Computed values

monoclinic HfO₂ (P2₁/c), complex of an interstitial H atom and a W dopant on a Hf site, N↑ − N↓ equivalent to 2 μB at q = -1 and 1 μB at q = -2, higher-lying local minimum at q = -1 | r²SCAN (remark: such barriers missed their lab check, and real ones can be far lower) | ΔEb for electron capture, q = -1 (classical, from potential energy curves along the configuration coordinate): 0.17 eV
amorphous Al2O3 with 7.2 OH per nm², C atom (bonded to H and 2 C; one of 5 alike) of intact adsorbed benzaldehyde, coverage 0.90 per nm² | HSE06 ΔSCF on r²SCAN+rVV10 geometries (remark: not checked against measurements; one small patch, and a learned potential made the glass; the surface is metastable, as it has a lower form; less sure, as electrons probably drifted into a level that the hole pulls down) | core-level C 1s binding-energy shift (relative to C bonded to H and 2 C in gaseous benzaldehyde, a mean over 5 such atoms): 0.00 eV